At the r2SCAN meta-GGA level, an H atom (neighbours Ga at 1.60 Å (which has 3 O), Zn at 2.18 Å (4 O), In at 2.29 Å (5 O); nearest O at 2.44 and 2.63 Å) at an O vacancy holding one H (charge +1; as H on metal; the missing O was bonded to 1 In, 2 Ga and 1 Zn; nearest metals Ga at 1.8 Å, Zn at 2.1 Å, In at 2.3 Å, Ga at 2.3 Å and Ga at 3.4 Å) in InGaZnO4 with an amorphous structure (remark: such values missed their lab check, which had only other elements; a learned potential made the glass) shows a ²H quadrupolar coupling constant (C_Q) of 0.070 MHz and an asymmetry η_Q of the quadrupole coupling tensor of 0.25.